At the r²SCAN with HSE06 band edges level, scandium trialuminide/aluminum nitride (000-1) (remark: this method failed its lab check) shows an electron barrier of 2.12 eV and a hole barrier of 3.49 eV.
According to r²SCAN+rVV10, R-3m Ti5Al2C3(0001) on Cc Cu2GeSe3(010) (remark: this method failed a lab check: work of separation) has a work of separation of 3.40 J/m².
According to r²SCAN+rVV10, FeNi$_{3}$ (111)/nickel titanate (0001) (remark: this method failed a lab check: work of separation) has a work of separation of 1.60 J/m².
At the r²SCAN+rVV10 level, copper indium sulfide (110)/MgAs$_{4}$ (100) shows a work of separation of 0.72 J/m², a shortest distance across of 2.36 Å and an interface dipole of 0.51 eV.